Calculated properties

PBEsol on HSE06 geometries gives interstitial Co in diamond cubic Si (Fd-3m) (charge +1, spin 1, about Td symmetry, nucleus: Si with 4 Si at 2.35 to 2.36 Å, 4.52 Å from the atom with the most spin, mean of 12 alike) a local spin population from Voronoi analysis of 0.012 electrons.
HSE predicts that the vacancy-vacancy pair (V(C)–V(Si)) in zinc blende CSi (3C polytype, charge +1, spin 3/2, about C3v symmetry, nucleus: Si with 3 C at 1.86 to 1.87 Å, 3.78 Å from the atom with the most spin, mean of 3 alike) (remark: a state with opposed spins is lower; not HSE06's ground state) has a local spin population from Voronoi analysis of 0.010 electrons and a Np↑ − Np↓ in the atom's PAW sphere of 0.002 electrons.
PBEsol on HSE06 geometries predicts that Al on Hf's site next to N on O's site in monoclinic HfO2 (P21/c) (charge +1, spin 1/2, on the O site with 3 Hf at a mean 2.08 Å, about C1 symmetry, nucleus: Hf with 6 O at 2.06 to 2.24 Å and 1 N at 2.14 Å, 2.14 Å from the atom with the most spin) (remark: this charge is never the stable one) has a local spin population from Voronoi analysis of -0.005 electrons.
PBEsol on HSE06 geometries gives the germanium-oxygen pair (Ge(Si)–Oᵢ) in alpha-quartz O₂Si (P3₂21) (charge +1, spin 1/2, about C1 symmetry, nucleus: Si with 4 O at 1.60 to 1.63 Å, 4.71 Å from the atom with the most spin) a local spin population from Voronoi analysis of 0.001 electrons.